## amorphous Al2O3 on amorphous InGa3Zn2O8, O atom (bonded to 1 H at 1.00 Å and 2 Al at 1.78 to 1.86 Å; bonded to the added H; 1.9 Å into the amorphous Al2O3 from the interface) at an O vacancy with added 2 H (charge +4; 0.4 Å into the amorphous Al2O3 from the interface) in a stack
hybrid DFT (HSE06) results
remark: one small model of the interface; includes a wider rearrangement of the stack; an unsure alignment; the passivant doesn't stay bonded at the defect
intrinsic-atomic-orbital (IAO) charge of O (ground state): -0.79 e

## HfO2/SiO2 on Si(110), O atom (bonded to 1 H at 1.00 Å, 1 Si at 1.70 Å and 1 Hf at 2.26 Å; bonded to the added H; at the SiO2/HfO2 interface nearest the channel's lower face) at interstitial H (charge +1; 0.2 Å into the amorphous SiO2 from the SiO2/HfO2 interface nearest the channel's lower face) in a stack
hybrid DFT (HSE06) results
remark: one small model of the interface
intrinsic-atomic-orbital (IAO) charge of O (ground state): -0.81 e

## amorphous SiO2 on amorphous InGaZnO4, O atom (bonded to 2 Zn at 1.98 to 2.00 Å and 2 In at 2.19 Å; 2.7 Å from the defect's centre; 6.4 Å into the amorphous InGaZnO4 from the interface) at interstitial O (charge -2; 4.4 Å into the amorphous InGaZnO4 from the interface) in a stack
hybrid DFT (HSE06) results
remark: one small model of the interface; atoms move off their sites
intrinsic-atomic-orbital (IAO) charge of O (ground state): -1.12 e

## amorphous HfO2 on an amorphous InGa3Zn2O8 substrate, O atom (bonded to 2 Ga at 1.87 to 1.89 Å and 1 Ti at 2.12 Å; bonded to the added Ti; 4.1 Å into the amorphous InGa3Zn2O8 from the interface) at Ti on Ga's site with added H (charge +2; 2.7 Å into the amorphous InGa3Zn2O8 from the interface) in a stack
hybrid DFT (HSE06) results
remark: one small model of the interface; includes a wider rearrangement of the stack
intrinsic-atomic-orbital (IAO) charge of O (ground state): -0.81 e

## SiO2 on Si(111), O atom (bonded to 2 Si at 1.62 to 1.64 Å with an angle of 153°; 1.9 Å from the defect's centre; 1.0 Å into the amorphous SiO2 from the interface) at a Si vacancy (charge -1; spin moment 1 μB; 0.9 Å into the Si from the interface) in a stack
hybrid DFT (HSE06) results
remark: one small model of the interface; the carrier is trapped on other atoms nearby
intrinsic-atomic-orbital (IAO) charge of O (ground state): -0.91 e

## amorphous Hf0.5Zr0.5O2 on an amorphous SiO2 substrate, O atom (bonded to 3 Zr at 2.00 to 2.22 Å; 2.2 Å from the defect's centre; 5.2 Å into the amorphous Hf0.5Zr0.5O2 from the interface) at an O vacancy (charge -2; 5.6 Å into the amorphous Hf0.5Zr0.5O2 from the interface) in a stack
hybrid DFT (HSE06) results
remark: one small model of the interface; includes a wider rearrangement of the stack
intrinsic-atomic-orbital (IAO) charge of O (ground state): -0.77 e